Computed values

When interstitial O in amorphous In-Ga-Zn oxide (In:Ga:Zn = 4:1:1) (at a site where it rests at charge 0 as a peroxide ion, with O bonded to Ga at 2.00 Å, In at 2.26 Å, Zn at 2.30 Å, and O bonded to Zn at 1.99 Å, Ga at 2.03 Å, In at 2.28 Å) is calculated with HISS (remark: a learned potential made the glass; not checked against measurements, and a related check on crystals missed; a single hole may be bound too weakly; one site in one model; includes a lasting rearrangement of the glass), the transition level below conduction band (0/-1) is 1.67 eV, the transition level below conduction band (-1/-2) is 1.47 eV, the transition level above valence band (0/-1) is 1.58 eV and the transition level above valence band (-1/-2) is 1.79 eV.